Computed values

According to HSE06 hybrid DFT, a Hf atom (bonded to 6 O at 1.90 to 2.64 Å; 2.5 Å from the defect's centre; 0.8 Å into the monoclinic HfO2 from the interface) at an O vacancy (charge +1; spin moment 1 μB; 2.6 Å into the monoclinic HfO2 from the interface) in a stack of interface model of monoclinic HfO2(001) on a-SiO2 (remark: one small model of the interface) has a ground-state intrinsic atomic orbital charge q_IAO of Hf of 1.53 e. According to HSE06 hybrid DFT, a Hf atom (bonded to 5 O at 1.98 to 2.25 Å; 2.3 Å from the defect's centre; 2.0 Å into the amorphous HfO2 from the interface) at an O vacancy (charge +2; 3.1 Å into the amorphous HfO2 from the interface) in a stack of bilayer of a-HfO2 on top of a-Al2O3 (remark: one small model of the interface) has a ground-state intrinsic atomic orbital charge q_IAO of Hf of 1.62 e. At the HSE06 hybrid DFT level, a Hf atom (bonded to 5 O at 2.02 to 2.42 Å and 1 N at 2.16 Å; bonded to the added N; 0.3 Å into the amorphous HfO2 from the interface) at an O vacancy with added NH (charge 0; 1.2 Å into the amorphous InGaZn4O7 from the interface) in a stack of bilayer of a-HfO2 on top of a-InGaZn4O7 (remark: one small model of the interface) shows a ground-state intrinsic atomic orbital charge q_IAO of Hf of 1.48 e.